Calculated properties

[PBEsol] Fe5Sn2Si (space group Cmmm) (remark: not the ground state; doubtful: the average over energy may be far from the value at the Fermi level itself, and can even change the other way): DOS within ~0.4 eV of E_F = 1.029 states/eV per atom
[rVV10] Mn3Al2Si (space group No. 65): average volume per atom = 12.6 Å³/atom